Simulation summary

bixbyite In2O3 (Ia-3, No. 206), Al–Mg complex (Al(In)–Mg(In)), charge 0, spin 1/2, on the In site with 6 O at a mean 2.18 Å and the In site with 6 O at a mean 2.19 Å, about C1 symmetry, nucleus: In with 6 O at 2.10 to 2.28 Å, 4.67 Å from the atom with the most spin by r2SCAN on HSE06 geometries (remark: a lower, rearranged state exists) => quadrupole coupling eQVzz/h of ¹¹⁵In -171 MHz, net spin on the atom (in its Voronoi cell) 0.002 electrons